Calculated properties

At the HSEsol level, the ordered Ga0.5Al0.5N (11-20) surface (space group R3m) (7.8 Å thick) shows a calculated band gap of 3.14 eV.